{"formula": "orthorhombic antipolar Hf0.5Zr0.5O2 (space group No. 61, Pbca) containing cerium on 12.5% of its cation sites", "case": "film constrained in plane to the (111) net of the polar phase, biaxially strained by +2%, own lowest-energy orientation, alloy modeled by one Hf14Zr14Ce4O64 SQS", "xc": "DFT (PBEsol)", "remark": "not checked against measurements", "shortest edge of the pseudocubic cell [Å]": 5.122, "middle edge of the pseudocubic cell [Å]": 5.151, "longest edge of the pseudocubic cell [Å]": 5.309}
{"formula": "Eu-doped m-Hf0.5Zr0.5O2 (P21/c), 12.5 cat% Eu, with 3.12% compensating O vacancies", "case": "unstressed, disorder represented by a single Hf14Zr14Eu4O62 quasirandom cell", "xc": "DFT (PBEsol)", "remark": "not checked against measurements", "shortest edge of the pseudocubic cell [Å]": 5.168, "middle edge of the pseudocubic cell [Å]": 5.224, "longest edge of the pseudocubic cell [Å]": 5.319}
{"formula": "Ga/V co-doped tetragonal HfO2 (P42/nmc) with 9.38% Ga and 9.38% V on the cation sites", "case": "unstressed, disorder represented by a single Hf26Ga3V3O64 quasirandom cell", "xc": "DFT (PBEsol)", "remark": "not checked against measurements; the tetragonal cell is distorted, and is tetragonal only on average", "shortest edge of the pseudocubic cell [Å]": 5.007, "middle edge of the pseudocubic cell [Å]": 5.035, "longest edge of the pseudocubic cell [Å]": 5.252}
{"formula": "antipolar orthorhombic Pbca ZrO2 with an yttrium cation fraction of 12.5% and a compensating oxygen-vacancy concentration of 3.12% of O sites", "case": "film constrained in plane to the (001) net of the polar phase, biaxially strained by -2%, own lowest-energy orientation, alloy modeled by one Zr28Y4O62 SQS", "xc": "DFT (PBEsol)", "remark": "not checked against measurements", "shortest edge of the pseudocubic cell [Å]": 4.988, "middle edge of the pseudocubic cell [Å]": 5.163, "longest edge of the pseudocubic cell [Å]": 5.286}